1. dicobalt germanide [Pnma]: r2SCAN+rVV10 volume 11.2 Å^3/atom
2. CrTi$_{2}$Te$_{4}$ [C2/m]: DFT-r2SCAN volume 25.3 Å^3/atom